* PbGaPt6 (P4/mmm, No. 123), (100) biaxial strain, ε = +0.5%: r2SCAN near-Fermi-level density of states (DOS, window half-width ≈ 0.2 eV) 0.483 states/eV per atom, strain energy per atom 0.510 meV/atom, mean in-plane stress σ∥ (positive = tensile) 0.989 GPa
* Ni2W3 (Immm, No. 71), same cell size and shape as Fe3Ni2: PW91 near-Fermi-level density of states (DOS, window half-width ≈ 0.2 eV) 0.729 states/eV per atom
* AuFeB8 (C2/m, No. 12): PBEsol (remark: doubtful) near-Fermi-level density of states (DOS, window half-width ≈ 0.2 eV) 0.305 states/eV per atom
* VMoS3Se (P3m1, No. 156): LDA near-Fermi-level density of states (DOS, window half-width ≈ 0.2 eV) 0.532 states/eV per atom, maximum spin magnetic moment on a single atom 0.000 μ_B, spin polarization ratio near the Fermi energy -23.00 %